Simulation summary

tetragonal CuBSe2 (101) on a fluorite CaF2 (110) substrate by r2SCAN+rVV10 → work of separation (WoS) 0.438 J/m^2, minimum interfacial distance 2.06 Å, interface dipole 1.34 eV
HfTa3C4 [Pm-3m, no. 221] by DFT-r2SCAN → shear modulus 229 GPa, E 553 GPa
film of orthorhombic BaBr2 (100) on monoclinic HfZrO4 (001) [ferroelectric hafnia (100)] by r2SCAN+rVV10 with HSE06 band edges → hole barrier from BaBr2 into HfZrO4 0.744 eV, electron barrier from HfZrO4 into BaBr2 0.216 eV
hexagonal TaB2 (10-12) on a cubic ScPt3 (100) substrate by r2SCAN+rVV10 → work of separation (WoS) 4.53 J/m^2, minimum interfacial distance 2.14 Å, contact potential Vc -1.25 eV
Ta8Sn [R-3, no. 148] by DFT-r2SCAN → formation energy per atom -0.01 eV/atom
perovskite GdScO3 (001) with an orthorhombic LaRh (010) overlayer by r2SCAN+rVV10 with HSE06 band edges (remark: this method failed a lab check: a barrier's change between two metals on one substrate; 4f levels left out) → ΦBn 2.55 eV, ΦBp 3.74 eV
Fm-3m NaF(100) on Pm-3m CsPbF3(100) by r2SCAN+rVV10 → work of separation (WoS) 0.303 J/m^2, minimum interfacial distance 2.33 Å, interface dipole 0.480 eV
cubic SrTe (100) on a tetragonal SnO2 (100) substrate by r2SCAN+rVV10 → work of separation (WoS) 1.07 J/m^2, minimum interfacial distance 2.35 Å, interface dipole -2.09 eV